First-principles data

| Compound | Space group | System | Functional | Result |
|---|---|---|---|---|
| LuAlO3 | Imma | +1.5% shear strain between [100] and [010] | PET-OMat-S (machine-learned potential) | energy relative to the unstrained cell 0.742 meV/atom; shear stress 1.552 GPa |
| Pb2NbTiO6 | P4/mmm | - | HSEsol | net magnetic moment 0.06 μB per atom |